First-principles data

According to r²SCAN+rVV10, an isolated slab with 10 metal-atom layers built from bulk ferroelectric Pca21 HfO2 in the (011) orientation (polar c axis, bare surfaces) (remark: not checked against measurements; includes the effect of the field from its faces' net charge; it may have no barrier to the lower form; only metastable) has a half the slab's total excess 2D stress along the 5.22 Å lattice vector (tensile positive) of -2.19 N/m, a half the slab's total excess 2D stress perpendicular to the 5.22 Å lattice vector (tensile positive) of 2.19 N/m and a per-face excess shear stress magnitude along the 5.22 Å cell vector of 0.52 N/m.